DFT results

According to r²SCAN+rVV10, the FeSe₂(010) (Pnnm)/SiO₂(100) (P4₁2₁2) interface has a shortest distance across of 1.96 Å.
At the r²SCAN+rVV10 with HSE06 band edges level, a film of WN(0001) (P-6m2) on MgO₂H₂(0001) (P-3m1) (remark: this method failed a lab check: a barrier's change between two metals on one substrate) shows an electron barrier of 5.58 eV and a hole barrier of 0.97 eV.
According to dielectric-dependent PBE0, amorphous Ga0.9Lu0.1O1.5 on 4H-SiC (remark: a learned potential made the glass) has a calculated insulator gap of 4.697 eV.
According to DFT-r2SCAN, crystalline HfTiC2 on amorphous HfO2 with 4.5 O/nm² between them (remark: a learned potential made the glass) has a work function of the parted electrode of 4.811 eV.
According to r²SCAN+rVV10, the SiC(110) (F-43m)/ScNiBi(110) (F-43m) interface has a work of separation of 2.58 J/m², a shortest distance across of 2.02 Å and an interface dipole of 1.08 eV.
According to r²SCAN+rVV10, a Sn(100)/B-terminated Mo₂B(001) stack has a work of separation of 1.76 J/m², a work of adhesion (at most twice the metal's surface energy) of 1.19 J/m², a contact angle of 0 degrees and a spacing of 1.95 Å.
At the r²SCAN+rVV10 with HSE06 band edges level, an Al(001)/Mg-terminated KMgF₃(001) stack shows an electron barrier of 3.84 eV.
According to r²SCAN with HSE06 band edges, AlN(0001) covered by WN (remark: this method failed its lab check) has an electron barrier of 2.50 eV and a hole barrier of 3.11 eV.
At the r²SCAN+rVV10 level, the TiSi₂(001) (Fddd)/Sb₂Se₃(100) (Pnma) interface shows a shortest distance across of 2.35 Å and an interface dipole of -0.89 eV.
According to r²SCAN with HSE06 band edges, largely disordered Lu₃Ir deposited on HfSiO₄, interfacial oxygen 2 nm⁻² (remark: a learned potential made the glass; doubtful) has a hole barrier of 5.032 eV.
According to DFT-r2SCAN, InAs(110) covered by Ga has an interface energy of 0.53 J/m².
At the HSE06+SOC level, the interface of Mg₀.₃₁₂₅Zn₀.₆₈₇₅O with ZnO, (0001) orientation, at the in-plane lattice constant of GaN (remark: this method failed a lab check: barrier for holes) shows a hole barrier from the first layer into the second of -0.243 eV.